Computed values

[r2SCAN meta-GGA] zirconium iron silicide (ZrFe10Si2) in C2/m, neutral vacancy on the Si sublattice (V_Si), 26-atom cell, μi = μi(pure element): defect formation energy = 3.50 eV